DFT results

r²SCAN predicts that a substitutional titanium impurity at the zirconium site (Ti_Zr) in beta-ZrSi (space group Cmcm, No. 63) (sublattice concentration 1/12) has a density of states within about 0.4 eV of the Fermi level of 0.335 states/eV per atom.
r2SCAN+rVV10 gives a substitutional niobium impurity at the tungsten site (Nb_W) in WIrO6 (space group Fm-3m, No. 225) (sublattice concentration 1/4) a substitution energy of -0.67 eV.
r²SCAN gives Be2Zn3SSe4 (space group I-4m2) a formation energy of -0.89 eV per atom.
SevenNet-0 (machine-learned potential) gives Hf4SnGe (space group P4/mcc, No. 124) a volume of 21.1 Å³ per atom.